At the r2SCAN+rVV10 level, NbAlB4 (space group #191) shows a bulk modulus of 237 GPa.
According to r2SCAN meta-GGA, Hf2In5 (space group #127) has a bulk modulus of 82 GPa.
According to DFT (PBEsol), HfZr5N5 (space group #12) has a bulk modulus of 238 GPa.
At the r2SCAN meta-GGA level, Fe31Pd32Si (space group #139) shows a bulk modulus of 178 GPa.
According to r2SCAN meta-GGA, CaCdW2O8 (space group #82) has a bulk modulus of 95 GPa.
According to r2SCAN meta-GGA, tantalum tetratelluride (TaTe4) (space group #124) has a bulk modulus of 38 GPa.
At the r2SCAN+rVV10 level, ScHfRu2 (space group #225) shows a bulk modulus of 189 GPa.
According to r2SCAN meta-GGA, TaRuP (space group Pnma) has a bulk modulus of 285 GPa.
At the r2SCAN meta-GGA level, CaIn5O8 (space group #212) shows a bulk modulus of 145 GPa.
According to r2SCAN meta-GGA, ErPd2Ge (space group #62) has a bulk modulus of 132 GPa.
At the r2SCAN meta-GGA level, CaGeF6 (space group R-3) shows a bulk modulus of 12 GPa.
At the r2SCAN meta-GGA level, Y2PS (space group #166) shows a bulk modulus of 92 GPa.
According to r2SCAN meta-GGA, LaCu2Ge2 (space group #139) has a bulk modulus of 102 GPa.
At the r2SCAN meta-GGA level, ordered Hf0.2Zr0.8C (space group #166) shows a bulk modulus of 234 GPa.
According to r2SCAN meta-GGA, TmNi2P2 (space group #139) has a bulk modulus of 165 GPa.
According to r2SCAN meta-GGA, Cr3Rh7 (space group #12) has a bulk modulus of 219 GPa.